CoPt<sub>2</sub>Ni<sub>3</sub> (space group P3m1, trigonal), (11-20) face, film thickness 3.9 Å / r²SCAN / surface energy 2.2 J m-2